DFT (r2SCAN) gives a neutral Rh-on-Bi antisite (site 3 of 4) in Bi<sub>8</sub>Rh<sub>3</sub>Y<sub>4</sub> (P-4m2) (30-atom host supercell) a largest displacement magnitude among host-lattice atoms of 0.682 Å.
DFT (r2SCAN) gives neutral H at an interstitial site in ZrCa<sub>6</sub>Se<sub>8</sub> (Fm-3m) (30-atom host supercell) a largest displacement magnitude among host-lattice atoms of 0.455 Å.
DFT (r2SCAN) gives neutral interstitial Rh in RhZr<sub>6</sub>Sb<sub>2</sub> (P31m) (27-atom host supercell) a largest displacement magnitude among host-lattice atoms of 0.490 Å.
r2SCAN+D3(BJ) gives neutral Li at an interstitial site in ordered Sn<sub>0.8</sub>Ge<sub>0.2</sub>Se<sub>2</sub> (P-3m1) (45-atom host supercell) a largest displacement magnitude among host-lattice atoms of 0.177 Å.
DFT (r2SCAN) gives a neutral H interstitial in Zr5Ti3N4 (Pmm2) (36-atom cell) a largest displacement magnitude among host-lattice atoms of 0.091 Å.
DFT (r2SCAN) predicts that a neutral missing B atom in FeMn<sub>2</sub>B<sub>2</sub> (P4/mbm) (40-atom host supercell) has a largest displacement magnitude among host-lattice atoms of 0.070 Å.
DFT (PBEsol) predicts that neutral H at an interstitial site in GdKTe<sub>2</sub> (R-3m) (28-atom host supercell) has a largest displacement magnitude among host-lattice atoms of 0.131 Å.
DFT (r2SCAN) predicts that neutral interstitial C in HgCdC<sub>4</sub>N<sub>4</sub>S<sub>4</sub> (P1) (28-atom host supercell) has a largest displacement magnitude among host-lattice atoms of 1.002 Å.
DFT (r2SCAN) gives a neutral O interstitial in Ca3Cu2O5 (Immm) (50-atom cell) a largest displacement magnitude among host-lattice atoms of 0.239 Å.
DFT (PBEsol) predicts that neutral interstitial N in MoW<sub>2</sub>N<sub>3</sub> (P-6m2) (24-atom host supercell) has a largest displacement magnitude among host-lattice atoms of 0.476 Å.
DFT (r2SCAN) gives neutral Cu at an interstitial site in RhK<sub>4</sub>O<sub>5</sub> (I4) (30-atom host supercell) a largest displacement magnitude among host-lattice atoms of 0.864 Å.
DFT (r2SCAN) predicts that neutral Cu at an interstitial site in SnAuSb (F-43m) (24-atom host supercell) has a largest displacement magnitude among host-lattice atoms of 0.120 Å.